First-principles data

Compound	Symmetry	Case	Theory	Remark	Result	experiment
RhVS3	P3	-	r2SCAN+rVV10	the magnetic order is undecided	magnetization M 0.15 Bohr magnetons per atom	-
Ca5Fe6O14	R-3	-	r2SCAN, by a search for non-collinear orders	-	total magnetization from a noncollinear calculation 0.00 μB per formula unit	-
Zr5Se8	Cm	-	r2SCAN+rVV10	-	calculated density 5.88 g cm⁻³; decomposition energy (negative if stable) 78 meV atom⁻¹; E_coh 5.46 eV atom⁻¹; density of states at the Fermi level 0.45 per eV per atom	-
Cs2TlGeTe4	C2	(201) surface	DFT-r2SCAN	perhaps lowered by a distortion	specific surface energy 0.16 J m⁻²	-
V2Fe4BeSi	P4/mmm	-	DFT-r2SCAN	-	formation energy -0.26 eV atom⁻¹	-
Zr3GeO8	P-43m	-	DFT-HSE06	-	calculated energy band gap 5.76 eV	-
SrGePN3	P2_1	-	DFT-r2SCAN	-	calculated minimum direct band gap 1.22 eV	-
Cu2FeAlO4	P-3m1	-	r2SCAN+U	-	formation energy -1.81 eV atom⁻¹	-
Mn7OsIr2Ga2	P-4m2	-	DFT-r2SCAN	-	magnetization μ_0M (r2SCAN) 0.23 T; magnetic anisotropy field μ₀H_K calculated self-consistently with r²SCAN 115.8 T; upper bound on (BH)_max from self-consistent r2SCAN 11 kJ/m³; self-consistent magnetic hardness factor κ at the r2SCAN level 15.79	-
InIrO	R-3	no spin	DFT-r2SCAN	-	formation energy -0.97 eV atom⁻¹	-
CaTiF4	R-3m	-	r2SCAN+U	the magnetic order is undecided	site magnetic moment (max.) 1.48 μ_B; Js 0.31 T; energy gain of the FM state over the most stable alternative spin configuration 0.0 meV per magnetic atom	-
Cs5KAsI3	C2/m	-	r2SCAN+rVV10	-	formation energy -1.23 eV atom⁻¹	-
BiAl2Se5	C2/m	-	r2SCAN+rVV10	-	magnetization M 0.00 Bohr magnetons per atom	-
Hf2Ga2N	P6_3/mmc	-	DFT-r2SCAN	-	decomposition energy (negative if stable) 144 meV atom⁻¹; E_coh 5.56 eV atom⁻¹; density of states at the Fermi level 0.47 per eV per atom	-
BaVO3	Pm-3m	(210) surface	DFT-r2SCAN	perhaps lowered by a distortion	specific surface energy 0.73 J m⁻²	-
CsEuMgF6	Imma	-	DFT-PBEsol	-	Hubbard-I f-to-conduction-band excitation energy 9.1 eV	-
V3W2B4C3	P-6m2	-	DFT-r2SCAN	-	bulk modulus 331 GPa	-
PrScCdH7	C2/m	no spin	r2SCAN+rVV10	-	calculated density 5.07 g cm⁻³; density of states at the Fermi level 0.032 per eV per atom	-
BiCrO3	R3c	-	DFT-r2SCAN	-	calculated density 8.62 g cm⁻³; decomposition energy (negative if stable) 21 meV atom⁻¹; E_coh 4.70 eV atom⁻¹	BiCrO3 (perovskite, C2/c): density 8.715 g/cm³ (from unit-cell volume)
BaNi3Se4	P2_1/m	-	DFT-r2SCAN	-	calculated density 5.24 g cm⁻³; decomposition energy (negative if stable) 81 meV atom⁻¹; E_coh 4.04 eV atom⁻¹	-
Mg3IrO5	C2/m	-	DFT-r2SCAN	-	calculated density 6.11 g cm⁻³; decomposition energy (negative if stable) 107 meV atom⁻¹; E_coh 5.13 eV atom⁻¹	-
Mg2Ge3O8	C2/m	-	DFT-r2SCAN	-	average volume per atom 10.3 Å^3/atom	-
Be2B	I4/mcm	-	DFT-r2SCAN	-	formation energy 0.18 eV atom⁻¹	Be2B (Fm-3m): formation enthalpy -16.7 kcal/mol (298 K)
BiNi2TiO6	R-3	-	r2SCAN+U+rVV10	-	calculated minimum direct band gap 1.84 eV	-